First-principles data

crystal; system; functional; remark; initial-state O 1s binding-energy shift (relative to its element's mean in the defect-free film) [eV]; initial-state O 1s binding-energy shift (relative to the same atom without the defect) [eV]
melt-quenched amorphous InGaZnO4 (quench rate 3 K/ps); "O atom (bonded to 1 In, 1 Ga and 1 Zn; 3.53 Å from the defect) at interstitial H (charge +1; as a hydroxyl; nearest metals Zn at 2.4 Å, Zn at 2.5 Å, In at 2.6 Å, Ga at 2.9 Å and In at 3.0 Å)"; r2SCAN; "not checked against measurements; a learned potential made the glass; includes a lasting rearrangement of the glass; without the cell's charged background, about 0.2 eV higher per unit of positive charge; with the core hole its sign may differ"; -0.12; 0.17